Within hybrid DFT (HSE06), a Zn atom (bonded to 4 O at 1.89 to 2.08 Å and 1 F at 2.18 Å; bonded to the added F; 6.6 Å into the amorphous InGaZnO4 from the interface) at Sn on Ga's site with added F (charge 0; 5.0 Å into the amorphous InGaZnO4 from the interface) in a stack of amorphous InGaZnO<sub>4</sub> capped with amorphous SiO<sub>2</sub> (model no. 2) (remark: one small model of the interface) is found to have a ground-state intrinsic atomic orbital (IAO) charge on the zinc atom of 1.53 e.